DFT results

r2SCAN+rVV10//rev-vdW-DF2 predicts that CO adsorbed on Ir(111) with an C precoverage of 3.9 nm⁻² (in-plane cell area 1.03 nm²) (remark: the same calculation in rev-vdW-DF2 missed its lab check on clean surfaces; the search may have missed a lower arrangement of the layer) has an Ead (negative = bound) of -2.27 eV and an adsorption energy difference from the bare surface (positive if weaker) of 0.16 eV.